DFT results

crystal & case & theory & remark & zinc-67 isotropic hyperfine constant [MHz] & smallest-magnitude principal value of the ⁶⁷Zn hyperfine tensor [MHz] & ⁶⁷Zn HFC tensor principal value of intermediate magnitude [MHz] & largest-magnitude ⁶⁷Zn A-tensor principal component [MHz] \\
\hline
amorphous Ga-Zn-O with Ga:Zn = 1:2 & Zn atom (neighbours O at 1.97, 1.98, 2.01, 2.15 and 2.36 Å; nearest metal Zn at 2.76 Å; 4.82 Å from the defect) at interstitial H (charge 0; as a hydroxyl; nearest metals Ga at 2.4 Å, Zn at 2.5 Å, Ga at 2.6 Å, Zn at 2.7 Å and Zn at 2.8 Å) & HSE06 on r²SCAN geometries & not checked against measurements; a learned potential made the glass; the isotropic part lacks core polarization; this form is never the stable one in HSE06 & 13.2 & 12.6 & 12.9 & 14.2 \\
amorphous In-Zn-O with In:Zn = 1:3 & Zn atom (neighbours O at 1.94, 1.96 and 1.98 Å; nearest metal Zn at 2.93 Å; 1.8 Å from the defect) with the most spin in its sphere at an O vacancy (charge +1; the missing O was bonded to 1 In and 3 Zn; nearest metals Zn at 1.8 Å, Zn at 2.0 Å, Zn at 2.4 Å, In at 2.6 Å and Zn at 3.1 Å) & LAK on r²SCAN geometries & not checked against measurements; a learned potential made the glass; it may ionize in a larger cell; the isotropic part lacks core polarization; this form is never the stable one in HSE06 & 192 & 183 & 185 & 208 \\